| compound | symmetry | functional | result |
|---|---|---|---|
| MgAuZn | P63/mmc | DFT (r2SCAN) | number of electrons in occupied 5d states per Au atom 9.8; Au 5d-band center vs. E_F (occupied states) -5.13 eV; number of electrons in occupied 3d states per Zn atom 10; Zn 3d-band center vs. E_F (occupied states) -7.68 eV |
| LaAuGe₂ | Cmcm, No. 63 | DFT (r2SCAN) | colour parameter L* 78; a* value 0.00; b* value 4; CIELAB chroma 4 |
| CeNH | F-43m, No. 216 | DFT (r2SCAN) | number of electrons in occupied 5d states per Ce atom 2.0; DOS-weighted average of E − E_VBM over occupied Ce 5d states -2.34 eV; number of electrons in occupied 4f states per Ce atom 0.9; DOS-weighted average of E − E_VBM over occupied Ce 4f states -0.64 eV; number of electrons in occupied 2p states per N atom 3.8; DOS-weighted average of E − E_VBM over occupied N 2p states -1.05 eV |
| YScMo2C3 | Cm | DFT (r2SCAN) | volume per atom 14.0 Å³/atom |
| ordered Ba₀.₁₂₅Sr₀.₈₇₅FeO₃ | Pm-3m, No. 221 | r2SCAN+U | local magnetic moment on Fe 3.50 Bohr magnetons |
| Cs₂KUTe₄ | P2/m, No. 10 | r2SCAN+rVV10 | DOS-weighted average of E − E_VBM over occupied U 5f states -0.86 eV; number of electrons in occupied 5s states per Te atom 1.7; DOS-weighted average of E − E_VBM over occupied Te 5s states -9.97 eV; number of electrons in occupied 5p states per Te atom 4.7; DOS-weighted average of E − E_VBM over occupied Te 5p states -1.39 eV |
| La₃MgAl₈ | R3m, No. 160 | DFT (r2SCAN) | Fermi-level DOS projected onto La 5d orbitals (per eV per La atom) 1.06; Fermi-level DOS projected onto La 4f orbitals (per eV per La atom) 0.12; Fermi-level DOS projected onto Al 3p orbitals (per eV per Al atom) 0.42 |
| YPt4Cu | F-43m | DFT (r2SCAN) | volume per atom 17.3 Å³/atom |
| Y₂Rh₅Zn₂Sn | P4/mbm, No. 127 | DFT (r2SCAN) | imaginary dielectric function ε_2 (interband only) at 0.5 eV 49; imaginary dielectric function ε_2 (interband only) at 0.75 eV 26; imaginary dielectric function ε_2 (interband only) at 1 eV 23; imaginary dielectric function ε_2 (interband only) at 1.25 eV 34; imaginary dielectric function ε_2 (interband only) at 1.5 eV 28; imaginary dielectric function ε_2 (interband only) at 2 eV 17 |
| Mg12RuIn6 | R-3 | DFT (r2SCAN) | Fermi-level DOS projected onto Ru 4d orbitals (per eV per Ru atom) 0.93; Fermi-level DOS projected onto In 5s orbitals (per eV per In atom) 0.087; Fermi-level DOS projected onto In 5p orbitals (per eV per In atom) 0.43 |
| Cs2ZnGe2O6 | C2221 | r2SCAN shifted to the HSE06 gap | refractive index in the long-wavelength limit 1.71; ε_∞ 2.94; refractive index at 589 nm 1.74; long-wavelength birefringence 0.025; birefringence at 589 nm 0.026; reciprocal dispersive power 47 |
| Na₂Pb₂USe₆ | C2/m, No. 12 | hybrid DFT (HSE06) | theoretical smallest valence-to-conduction band separation at the same k-point 1.64 eV; theoretical E_g (with SOC) 1.40 eV; theoretical lowest direct energy gap with spin–orbit effects 1.40 eV |
| TiCuSiP | P4/nmm, No. 129 | DFT (r2SCAN) | ΔE_f -0.61 eV atom⁻¹ |
| Ba2FeRuO6 | Fm-3m | r2SCAN+U | V_zz at the Ru nucleus -0.143 ×10²¹ V/m²; Ru quadrupolar asymmetry parameter η_Q 0.00; modulus of the ruthenium nuclear quadrupole coupling e²Qq/h 1.59 MHz; maximum ruthenium nuclear quadrupole resonance (NQR) frequency 0.476 MHz; V_zz at the O nucleus 9.37 ×10²¹ V/m²; O quadrupolar asymmetry parameter η_Q 0.00 |
| Ti₄Rh₃Pt₂ | C2/m, No. 12 | DFT (r2SCAN) | number of electrons in occupied 3d states per Ti atom 2.8; Ti 3d-band center vs. E_F (occupied states) -2.52 eV; number of electrons in occupied 4d states per Rh atom 8.3; Rh 4d-band center vs. E_F (occupied states) -2.94 eV; number of electrons in occupied 5d states per Pt atom 8.9; Pt 5d-band center vs. E_F (occupied states) -4.28 eV |
| Sc4NiPd | F-43m | DFT (r2SCAN) | avg. Bader vol. (Sc) 13.7 Å^3; avg. Bader vol. (Ni) 28.0 Å^3; avg. Bader vol. (Pd) 28.8 Å^3 |